{"formula": "RbOH·H₂O", "sg": "#36", "xc": "optB86b-vdW", "calculated density [g/cm^3]": 2.91, "ΔE vs. competing phases [meV atom⁻¹]": -24}
{"formula": "MgSn₂O₅", "sg": "#63", "xc": "DFT (r2SCAN)", "calculated density [g/cm^3]": 5.46, "ΔE vs. competing phases [meV atom⁻¹]": 57, "atomisation energy per atom [eV/atom]": 4.90}
{"formula": "Ta2NiAs", "sg": "P21/m", "xc": "DFT (r2SCAN)", "calculated density [g/cm^3]": 13.57, "ΔE vs. competing phases [meV atom⁻¹]": 29, "atomisation energy per atom [eV/atom]": 6.32, "density of states at the Fermi energy [per eV per atom]": 0.47}
{"formula": "zinc blende cadmium telluride", "xc": "r²SCAN+rVV10", "calculated density [g/cm^3]": 5.75, "ΔE vs. competing phases [meV atom⁻¹]": -287, "atomisation energy per atom [eV/atom]": 2.43, "observed": "density = 5.85 g/cm³ (300 K), cohesive energy = 2.08 eV per atom (β, 298 K)"}
{"formula": "Cr₂Si₂O₇", "sg": "#12", "xc": "r²SCAN+U+rVV10", "calculated density [g/cm^3]": 3.95}
{"formula": "Zr₄AlGe", "sg": "#97", "xc": "DFT (r2SCAN)", "calculated density [g/cm^3]": 6.28, "ΔE vs. competing phases [meV atom⁻¹]": 3, "atomisation energy per atom [eV/atom]": 5.64, "density of states at the Fermi energy [per eV per atom]": 0.75}
{"formula": "LuMgPb", "sg": "#139", "xc": "DFT (r2SCAN)", "calculated density [g/cm^3]": 8.94, "ΔE vs. competing phases [meV atom⁻¹]": -56, "atomisation energy per atom [eV/atom]": 3.39, "density of states at the Fermi energy [per eV per atom]": 0.28}
{"formula": "kesterite Ag2ZnGeS4", "sg": "I-4", "xc": "DFT (r2SCAN)", "calculated density [g/cm^3]": 4.65, "ΔE vs. competing phases [meV atom⁻¹]": -18, "observed": "Ag2ZnGeS4 (tetragonal): density = 4.6799 g/cm³ (calculated from X-ray lattice parameters)"}
{"formula": "BaIrSi", "sg": "#129", "xc": "optB86b-vdW", "calculated density [g/cm^3]": 7.34, "ΔE vs. competing phases [meV atom⁻¹]": -21, "density of states at the Fermi energy [per eV per atom]": 0.77}
{"formula": "LaIrO₄", "sg": "#14", "xc": "DFT (r2SCAN)", "calculated density [g/cm^3]": 8.24, "ΔE vs. competing phases [meV atom⁻¹]": 37, "atomisation energy per atom [eV/atom]": 5.79, "density of states at the Fermi energy [per eV per atom]": 0.25}
{"formula": "TiMoS3", "sg": "P21/m", "xc": "DFT (r2SCAN)", "calculated density [g/cm^3]": 4.70, "ΔE vs. competing phases [meV atom⁻¹]": 30, "atomisation energy per atom [eV/atom]": 5.07, "density of states at the Fermi energy [per eV per atom]": 0.35}
{"formula": "SiTeS", "sg": "#14", "xc": "DFT (r2SCAN)", "calculated density [g/cm^3]": 3.32, "ΔE vs. competing phases [meV atom⁻¹]": 25, "atomisation energy per atom [eV/atom]": 3.69}